r2SCAN+rVV10 run on CdBeTe2 (P-4m2) finished: bulk over shear modulus = 2.25, longitudinal sound speed = 3.80 km/s, transverse sound speed = 2.01 km/s, mean sound speed = 2.25 km/s, Debye temperature = 220 K, minimum lattice thermal conductivity = 0.47 W/(m K)
r²SCAN run on ScMgPdZn (F-43m) (remark: metallic, and in good metals electrons carry most of the heat) finished: bulk over shear modulus = 2.33, longitudinal sound speed = 4.98 km/s, transverse sound speed = 2.60 km/s, mean sound speed = 2.91 km/s, Debye temperature = 336 K, minimum lattice thermal conductivity = 0.85 W/(m K)
r2SCAN+rVV10 run on SrLa2GeN (P4/mmm) (remark: metallic, and in good metals electrons carry most of the heat) finished: bulk over shear modulus = 1.58, longitudinal sound speed = 4.67 km/s, transverse sound speed = 2.74 km/s, mean sound speed = 3.03 km/s, Debye temperature = 307 K, minimum lattice thermal conductivity = 0.65 W/(m K)
r²SCAN run on Cs2Al2Sb2O7 (P-3m1) finished: bulk over shear modulus = 1.87, longitudinal sound speed = 4.21 km/s, transverse sound speed = 2.35 km/s, mean sound speed = 2.62 km/s, Debye temperature = 289 K, minimum lattice thermal conductivity = 0.68 W/(m K)
r²SCAN run on NiRh2InB (P4/mmm) (remark: metallic, and in good metals electrons carry most of the heat) finished: bulk over shear modulus = 2.30, longitudinal sound speed = 5.72 km/s, transverse sound speed = 3.00 km/s, mean sound speed = 3.36 km/s, Debye temperature = 424 K, minimum lattice thermal conductivity = 1.2 W/(m K)
r²SCAN run on Ca3La2N4 (C2/m) finished: bulk over shear modulus = 1.80, longitudinal sound speed = 4.63 km/s, transverse sound speed = 2.62 km/s, mean sound speed = 2.91 km/s, Debye temperature = 326 K, minimum lattice thermal conductivity = 0.77 W/(m K)
r²SCAN run on HfSnS2 (R-3m) (remark: metallic, and in good metals electrons carry most of the heat) finished: bulk over shear modulus = 2.61, longitudinal sound speed = 3.62 km/s, transverse sound speed = 1.82 km/s, mean sound speed = 2.05 km/s, Debye temperature = 212 K, minimum lattice thermal conductivity = 0.49 W/(m K)
r²SCAN run on Sr3Au2Ga4 (C2/m) (remark: metallic, and in good metals electrons carry most of the heat) finished: bulk over shear modulus = 2.27, longitudinal sound speed = 3.02 km/s, transverse sound speed = 1.59 km/s, mean sound speed = 1.78 km/s, Debye temperature = 180 K, minimum lattice thermal conductivity = 0.40 W/(m K)
r²SCAN run on Sc3PtC (Imma) (remark: metallic, and in good metals electrons carry most of the heat) finished: bulk over shear modulus = 2.19, longitudinal sound speed = 5.46 km/s, transverse sound speed = 2.90 km/s, mean sound speed = 3.25 km/s, Debye temperature = 373 K, minimum lattice thermal conductivity = 0.93 W/(m K)
r²SCAN run on CaPtSn2 (Cmcm) (remark: metallic, and in good metals electrons carry most of the heat) finished: bulk over shear modulus = 2.56, longitudinal sound speed = 3.60 km/s, transverse sound speed = 1.83 km/s, mean sound speed = 2.05 km/s, Debye temperature = 214 K, minimum lattice thermal conductivity = 0.50 W/(m K)
r²SCAN run on SrBiO(BO3) (P2_1/c) finished: bulk over shear modulus = 2.39, longitudinal sound speed = 4.64 km/s, transverse sound speed = 2.41 km/s, mean sound speed = 2.69 km/s, Debye temperature = 330 K, minimum lattice thermal conductivity = 0.89 W/(m K)
r²SCAN run on Y2CuZn4Al3 (P-4m2) (remark: metallic, and in good metals electrons carry most of the heat) finished: bulk over shear modulus = 2.01, longitudinal sound speed = 5.16 km/s, transverse sound speed = 2.82 km/s, mean sound speed = 3.15 km/s, Debye temperature = 358 K, minimum lattice thermal conductivity = 0.88 W/(m K)
r²SCAN run on Ni6InBi (P4/mmm) (remark: metallic, and in good metals electrons carry most of the heat) finished: bulk over shear modulus = 2.36, longitudinal sound speed = 4.95 km/s, transverse sound speed = 2.58 km/s, mean sound speed = 2.88 km/s, Debye temperature = 365 K, minimum lattice thermal conductivity = 1.0 W/(m K)
r2SCAN+U run on CaMg6MnO8 (P4/mmm) finished: bulk over shear modulus = 1.39, longitudinal sound speed = 8.94 km/s, transverse sound speed = 5.42 km/s, mean sound speed = 5.99 km/s, Debye temperature = 822 K, minimum lattice thermal conductivity = 2.3 W/(m K)
r2SCAN+rVV10 run on BaSr3Pt (Cmc21) (remark: metallic, and in good metals electrons carry most of the heat) finished: bulk over shear modulus = 1.75, longitudinal sound speed = 2.53 km/s, transverse sound speed = 1.44 km/s, mean sound speed = 1.60 km/s, Debye temperature = 133 K, minimum lattice thermal conductivity = 0.23 W/(m K)
r²SCAN run on TiV6Mn2 (C2/m) (remark: metallic, and in good metals electrons carry most of the heat) finished: bulk over shear modulus = 3.18, longitudinal sound speed = 6.61 km/s, transverse sound speed = 3.11 km/s, mean sound speed = 3.50 km/s, Debye temperature = 445 K, minimum lattice thermal conductivity = 1.3 W/(m K)